Simulation summary

(100)-oriented β-ZrF4 surface, ligand transfer F* + TiCl4 → Cl* + TiFCl3, which hands Cl to a top Zr atom (originally bonded to 6 F; already with 1 Cl in place of as many F), 1.54 nm² cell; r²SCAN+rVV10; d_Cl-Zr (new bond, product) 2.44 Å